{"formula": "the gas-phase reaction MoF3(OH)2 → MoF3(OH) + OH", "xc": "a collision-limit estimate on PBE0-D3(BJ)", "remark": "not checked against measurements", "log10 of an upper bound on the high-pressure rate constant in s⁻¹ at 200 °C": -17.5, "log10 of an upper bound on the high-pressure rate constant in s⁻¹ at 300 °C": -11.2, "log10 of an upper bound on the high-pressure rate constant in s⁻¹ at 400 °C": -6.8}
{"formula": "gas-phase reaction SnMe3(hmds) → SnMe3 + hmds", "case": "hmds: bis(trimethylsilyl)amido", "xc": "a collision-limit estimate on ωB97M-V//PBE0-D3(BJ)", "remark": "not checked against measurements", "log10 of an upper bound on the high-pressure rate constant in s⁻¹ at 200 °C": -17.6, "log10 of an upper bound on the high-pressure rate constant in s⁻¹ at 300 °C": -10.9, "log10 of an upper bound on the high-pressure rate constant in s⁻¹ at 400 °C": -6.2}
{"formula": "gas-phase reaction [YBr3]2 → 2 YBr3", "xc": "a collision-limit estimate on PBE0-D3(BJ)", "remark": "not checked against measurements", "log10 of an upper bound on the high-pressure rate constant in s⁻¹ at 200 °C": -3.4, "log10 of an upper bound on the high-pressure rate constant in s⁻¹ at 300 °C": 0.5, "log10 of an upper bound on the high-pressure rate constant in s⁻¹ at 400 °C": 3.3}
{"formula": "the gas-phase reaction InCl2(Me-amd) → InCl2 + Me-amd", "case": "Me-amd: N,N'-dimethylacetamidinato", "xc": "a collision-limit estimate on ωB97M(2)//PBE0-D3(BJ)", "remark": "not checked against measurements", "log10 of an upper bound on the high-pressure rate constant in s⁻¹ at 200 °C": -19.6, "log10 of an upper bound on the high-pressure rate constant in s⁻¹ at 300 °C": -12.8, "log10 of an upper bound on the high-pressure rate constant in s⁻¹ at 400 °C": -8.0}
{"formula": "gas-phase reaction SbI3 → SbI2 + I", "xc": "a collision-limit estimate on ωB97M-V//PBE0-D3(BJ)", "remark": "not checked against measurements", "log10 of an upper bound on the high-pressure rate constant in s⁻¹ at 200 °C": -3.3, "log10 of an upper bound on the high-pressure rate constant in s⁻¹ at 300 °C": 0.3, "log10 of an upper bound on the high-pressure rate constant in s⁻¹ at 400 °C": 2.8}
{"formula": "gas-phase reaction CaH2 → CaH + H", "xc": "a collision-limit estimate on CCSD(T)//PBE0-D3(BJ)", "remark": "not checked against measurements", "log10 of an upper bound on the high-pressure rate constant in s⁻¹ at 200 °C": -12.4, "log10 of an upper bound on the high-pressure rate constant in s⁻¹ at 300 °C": -7.6, "log10 of an upper bound on the high-pressure rate constant in s⁻¹ at 400 °C": -4.1}
{"formula": "gas-phase reaction InBr → In + Br", "xc": "a collision-limit estimate on PBE0-D3(BJ)", "remark": "not checked against measurements; spin-orbit coupling is treated only roughly", "log10 of an upper bound on the high-pressure rate constant in s⁻¹ at 200 °C": -26.8, "log10 of an upper bound on the high-pressure rate constant in s⁻¹ at 300 °C": -19.6, "log10 of an upper bound on the high-pressure rate constant in s⁻¹ at 400 °C": -14.6}
{"formula": "gas-phase reaction Ga(NiPr2)3 → Ga(NiPr2)2 + NiPr2", "xc": "a collision-limit estimate on ωB97M-V//PBE0-D3(BJ)", "remark": "not checked against measurements", "log10 of an upper bound on the high-pressure rate constant in s⁻¹ at 200 °C": -10.4, "log10 of an upper bound on the high-pressure rate constant in s⁻¹ at 300 °C": -4.8, "log10 of an upper bound on the high-pressure rate constant in s⁻¹ at 400 °C": -0.9}